First-principles data

[DFT-r2SCAN] HSF (P21): formation enthalpy = -0.65 eV/atom
[DFT-r2SCAN] Bi7Pr (P4/nmm): formation enthalpy = -0.21 eV/atom
[DFT-r2SCAN] Ti2BiKO6 (Amm2), treated as non-magnetic: formation enthalpy = -2.67 eV/atom
[r²SCAN+rVV10] VAg2KS4 (I-4), treated as non-magnetic: volumetric mass density = 2.89 g/cm³, cohesive energy = 3.76 eV/atom
[DFT-r2SCAN] Yb2InGe2 (P4/mbm): shear modulus μ = 41 GPa, elastic modulus (E) = 100 GPa
[DFT-PBE] pyrite-type iridium(IV) selenide: formation enthalpy = -0.23 eV/atom
[r²SCAN+U] SnTiO3 (R-3): formation enthalpy = -2.56 eV/atom
[DFT-r2SCAN] sodium hexachlorotitanate(III) (Pmma): calculated direct gap E_g^dir = 1.03 eV
[DFT-r2SCAN] Tc2LaKO6 (Fm-3m): calculated direct gap E_g^dir = 1.62 eV
[DFT-r2SCAN] Ni9CaLi2 (R-3m): mean atomic volume = 12.8 Å3/atom
[DFT-PBE] HfFe3B2 (P6/mmm), no spin: shear modulus μ = 99 GPa, elastic modulus (E) = 264 GPa
[DFT-HSE06] LaYO6C2 (Fmm2): formation enthalpy = -2.43 eV/atom
[r²SCAN+rVV10] CuMn3Se4 (I-42m): formation enthalpy = -0.69 eV/atom
[r²SCAN+rVV10] CdRuMg2 (Fm-3m): mean atomic volume = 16.7 Å3/atom
[r²SCAN+rVV10] Mg2SrN2 (P-3m1): mean atomic volume = 14.2 Å3/atom
[RPBE] LuTlSe2 (R-3m), compare: elements: V_0 (RPBE) = 29.97 Å3/atom, ΔE_f (RPBE) = -1.299 eV/atom
[DFT-r2SCAN] MgMnNi3Cu (R3m): volumetric mass density = 6.98 g/cm³, formation energy with respect to competing phases = 65 meV/atom, cohesive energy = 3.92 eV/atom, density of states at the Fermi level = 0.68 per eV per atom
[PBE0] chromous fluoride (P21/c): formation enthalpy = -2.81 eV/atom [expt.: formation enthalpy -2.688 eV/atom (298 K)]
[DFT-r2SCAN] copper(I) orthovanadate (I-42m): mean atomic volume = 11.5 Å3/atom
[DFT-r2SCAN] ThTl6I10 (C2/m): calculated E_gap = 2.83 eV
[rev-vdW-DF2] Na2SnGeF6 (Pm): formation enthalpy = -2.50 eV/atom
[r²SCAN+rVV10] RhPdTe2 (P-3m1): formation enthalpy = -0.26 eV/atom
[DFT-r2SCAN] Re2TaSiN2 (P-3m1): net magnetic moment μ = 0.17 μB per atom
[r²SCAN+U] CoAlF5 (Immm): formation enthalpy = -3.19 eV/atom
[DFT-r2SCAN] NaRbS (P4/nmm): net magnetic moment μ = 0.00 μB per atom
[DFT-PBEsol] Cu3ScAl4O12 (Im-3), compare: mixture: GGA-PBEsol atomic volume = 8.80 Å3/atom, E_form at the PBEsol level = -2.164 eV/atom
[DFT-r2SCAN] BiTi3 (Pm-3n): mean atomic volume = 18.7 Å3/atom
[r²SCAN+rVV10] GeH2As2O8·H2O (P1): mean atomic volume = 11.0 Å3/atom
[DFT-r2SCAN] elpasolite NiNaK2F6: volumetric mass density = 3.35 g/cm³, formation energy with respect to competing phases = -28 meV/atom, cohesive energy = 3.97 eV/atom
[DFT-r2SCAN] Mg2Ti2NbN5 (I41/a), no spin: incompressibility = 244 GPa
[DFT-PBE] Ni3Ca (R-3m): shear modulus μ = 51.1 GPa, elastic modulus (E) = 132 GPa
[DFT-r2SCAN] ReV2TaB8 (P6/mmm): formation enthalpy = -0.48 eV/atom